First-principles data

With GGA-PBEsol, we obtain for the Ru-Ni compound Ru2Ni (P-62m) a bulk resistivity at room temperature of 24.0 μΩ·cm.